First-principles data

formula  case  theory  remark  energy relative to the bulk rutile (P42/mnm) phase and free NH3 and H2O at 0 K [meV per cation]
free-standing TiO2 in the rutile structure (P42/mnm, (001) slab, thickness = 10 cation layers)  2×2 supercell, 4 × (NH substituted for O) per 84 Å² cell on each surface  r2SCAN+rVV10  not checked against measurements; these methods wrongly put other TiO2 phases below rutile  652.3